monoclinic Li₂PbO₃ (C2/c) was studied in r²SCAN, where its effective mass of electrons equals 0.38 m₀. Ca2Sb (I4/mmm) was studied in r²SCAN, where its ΔHf equals -1.1 eV/atom.